r2SCAN+rVV10 run on Ge(110), with one F on each top Ge atom, etch step (*Ge)(*GeF)2GeF + HCl(g) → (*Ge)(*GeF)GeClF + *GeHF (HCl breaking the Ge-Ge chain bond), 1.36 nm² cell (remark: this method missed its lab check on barriers) finished: barrier height ΔE‡ above the adsorbed pre-reaction complex = 1.75 eV, barrier height relative to the separated reactants = 1.39 eV, reverse barrier = 1.07 eV, overall Ea (max. rise from any state to a later state) = 1.75 eV